According to SevenNet-0 (machine-learned potential), La$_{4}$PbSb$_{2}$ (I$\bar{4}$2d, #122) (+0.8% biaxial strain in the (001) plane) has an average volume per atom of 34 Å³ per atom.

At the DFT-PBEsol level, In$_{2}$GaP$_{2}$Sb (Imm2, #44) shows a formation energy per atom of -0.2 eV/atom.

According to DFT (r2SCAN), ZrWSi$_{2}$ (Pmmm, #47) (at 6 GPa) has a maximum distance from Si to its first-shell neighbors of 2.996 Å and a volume change of -3.399 %.

According to HSE06@PBE, 4H-silicon carbide (P6$_{3}$mc, #186) (-0.5% uniaxial strain along [0001]) has a calculated VBM–CBM gap of 3.2 eV. Experiment gives unstrained SiC (4H, P63mc) a band gap of 3.26 eV (below 5 K).

At the PBE+U level, Na$_{4}$Cr$_{3}$CoO$_{8}$ (P2/m, #10) shows a maximum site-projected spin moment of 2.940 μB.

At the DFT-PBEsol level, In2GaBTe6 (P-6m2) shows a formation energy per atom of 0.2 eV/atom.

At the MACE-MPA-0 (machine-learned potential) level, CoCu (P-6m2) shows a G$_{VRH}$ of 59.21 GPa, a VRH Young's modulus of 158.4 GPa, an elastic constant C$_{11}$ of 278.4 GPa, an elastic constant C$_{12}$ of 175.1 GPa, an elastic constant C$_{13}$ of 74.31 GPa and an elastic constant C$_{33}$ of 273.1 GPa.

At the DFT (LDA) level, VPtSe4 (P2/m) shows a magnetic moment per atom of 0.2 Bohr magnetons per atom.

At the DFT-PBEsol level, Hf$_{2}$NbO$_{6}$ (P$\bar{3}$m1, #164) shows a formation energy per atom of -3.1 eV/atom.

At the rev-vdW-DF2 level, WMo$_{3}$S$_{4}$Se$_{4}$ (P3m1, #156) (+1.8% shear strain between [11-20] and [1-100]) (remark: doubtful: the gap is so narrow that the bands may be inverted) shows a hole effective mass (harmonic mean over directions) of 1.138 mₑ.

According to SevenNet-0+D3(BJ) (machine-learned potential), ZnSnO$_{2}$ (P4mm, #99) (remark: doubtful: it relaxed to a cell whose proportions differ from the given one's by over 8%) has an average volume per atom of 15 Å³ per atom.

According to hybrid DFT (HSE06), W2MoSi6 (C222) (+4.5% shear strain between [001] and [010]) has a calculated VBM–CBM gap of 0.3 eV.

According to DFT-PBE, Li2InScO4 (P-3m1) has a calculated VBM–CBM gap of 2.4 eV.

According to DFT-PBEsol, MgCu$_{3}$S$_{2}$Se$_{2}$ (P3m1, #156) has a compression modulus of 76 GPa.

According to GFN1-xTB (tight binding), Ga3As2P (P3m1) has a G$_{VRH}$ of 31.59 GPa, a VRH Young's modulus of 80.76 GPa, an elastic constant C$_{11}$ of 108.0 GPa, an elastic constant C$_{12}$ of 41.12 GPa, an elastic constant C$_{13}$ of 33.65 GPa and an elastic constant C$_{33}$ of 113.5 GPa.

At the PET-OMat-S (machine-learned potential) level, CoPdGeSi (Pm, #6) shows a G$_{VRH}$ of 64.00 GPa and a VRH Young's modulus of 168.4 GPa.

According to DFT-PBE, AgAl$_{5}$Se$_{8}$ (F$\bar{4}$3m, #216) has a calculated min. direct gap of 0.418 eV.

At the rVV10 level, otavite (cadmium carbonate) (R$\bar{3}$c, #167) (+4.5% biaxial strain in the (0001) plane, other dimensions held) shows a hole effective mass (harmonic mean over directions) of 1.956 mₑ, an elastic strain energy of 34.78 meV/atom and a mean in-plane stress (negative in compression) of 9.779 GPa.

At the DFT-PBEsol level, PbSiS₄ (I4̄) (at 1.5 GPa) shows a volume change of -8.061 %.

According to DFT-PBEsol, Ba$_{2}$SrTi$_{3}$O$_{9}$ (Cmmm, #65) (+1.6% uniaxial strain along [100]) has an average volume per atom of 12 Å³ per atom.

According to DFT-PBEsol, Al$_{4}$As$_{3}$P (P$\bar{4}$3m, #215) has an elastic constant C$_{44}$ of 52.96 GPa, a Poisson's ratio (Voigt–Reuss–Hill average) of 0.272, an empirical-model Hv of 6.163 GPa, a longitudinal acoustic velocity (polycrystalline average) of 6.206 km/s, a v$_{t}$ (polycrystal) of 3.474 km/s and an elastic Debye temperature θ$_{D}$ of 408.9 K.

According to DFT-PBE, SnSiO4 (C2221) has an average electron effective mass of 0.57 mₑ.

According to DFT-PBE, rock-salt LiBr (Fm-3m) (at 1 GPa) has an average electron effective mass of 0.34 mₑ.

According to DFT-PBEsol, Cd7HgTe8 (Cm) has an average volume per atom of 34 Å³ per atom.